Computed values

| Crystal | Space group | Method | Log moment slope with log volume | Hydrostatic bulk modulus [GPa] |
|---|---|---|---|---|
| hexagonal Sc<sub>2</sub>Mn<sub>3</sub>Ni | P6<sub>3</sub>/mmc | DFT-r2SCAN | 1.13 | 79.2 |
| Zr2NbTe6 | C2/m | r²SCAN+rVV10 | 2.23 | 26.3 |
| Co2FeSi | Fm-3m | DFT-r2SCAN | 0.31 | 227 |
| orthorhombic La<sub>2</sub>CuSi | Amm2 | DFT-r2SCAN | 1.36 | 51.3 |
| orthorhombic ZnV<sub>3</sub>O<sub>7</sub> | Pnma | r²SCAN+U | 0.15 | 76.3 |
| tetragonal CoNiZnAl | P4mm | DFT-r2SCAN | 3.78 | 157 |
| orthorhombic manganese monoantimonide (MnSb) | Pmma | DFT-r2SCAN | 0.56 | 43.6 |
| Y2VPt3Ge4 | P-4m2 | DFT-r2SCAN | 1.02 | 136 |
| monoclinic MnRhIr<sub>4</sub> | C2/m | DFT-r2SCAN | 1.06 | 299 |
| trigonal Ba<sub>3</sub>LaFe<sub>2</sub>O<sub>9</sub> | P-3m1 | r²SCAN+U | 0.43 | 115 |
| La2Rh3Au4 | Fmmm | DFT-r2SCAN | 2.81 | 124 |
| Ni2FeO4 | Fd-3m | r²SCAN+U | 0.45 | 194 |
| tetragonal HfTiZnGa | I-4m2 | DFT-r2SCAN | 2.44 | 118 |
| Ba3YMnS6 | R-3c | r²SCAN+rVV10 | 0.26 | 56.7 |
| Mn3NiIr12 | P4/mmm | DFT-r2SCAN | 1.43 | 291 |
| NbV4Cr5 | P4/mmm | DFT-r2SCAN | 3.64 | 139 |
| orthorhombic La<sub>2</sub>GaGe | Amm2 | DFT-r2SCAN | 0.44 | 59.6 |
| monoclinic Sr<sub>2</sub>NiRhO<sub>6</sub> | P2<sub>1</sub>/c | r²SCAN+U | 0.23 | 147 |
| orthorhombic LaCo<sub>2</sub>Si | Cmcm | DFT-r2SCAN | 2.01 | 103 |
| rhombohedral BaSr<sub>4</sub> | R-3m | DFT-r2SCAN | 0.36 | 11.2 |
| monoclinic GaV<sub>3</sub>O<sub>8</sub> | Cm | r²SCAN+U | -0.28 | 147 |
| tetragonal Sc<sub>2</sub>FeGa<sub>8</sub> | P4/mmm | DFT-r2SCAN | 1.78 | 89.1 |
| LaFe4Sn6 | I-42m | DFT-r2SCAN | 0.77 | 74.2 |
| rhombohedral Ba<sub>6</sub>Co<sub>2</sub>ON<sub>6</sub> | R-3 | DFT-r2SCAN | 0.08 | 54.0 |
| rhombohedral BaCr<sub>3</sub>(BO<sub>3</sub>)<sub>4</sub> | R32 | r²SCAN+U | 0.44 | 157 |
| CoNi2Pd6 | Fmmm | DFT-r2SCAN | 0.14 | 182 |
| TaWMn4 | P-3m1 | DFT-r2SCAN | 2.33 | 125 |
| monoclinic VMnNi<sub>4</sub> | C2/m | DFT-r2SCAN | 2.03 | 180 |
| tetragonal LaSc<sub>3</sub>Zn<sub>4</sub> | P4/mmm | DFT-r2SCAN | -2.27 | 68.7 |
| Ca2NiAuN | P4/mmm | DFT-r2SCAN | 0.76 | 80.5 |
| triclinic LiCrMo<sub>2</sub>O<sub>8</sub> | P-1 | r²SCAN+U | 0.05 | 47.8 |
| hexagonal V<sub>2</sub>Mn<sub>12</sub>P<sub>7</sub> | P-6 | DFT-r2SCAN | 1.34 | 130 |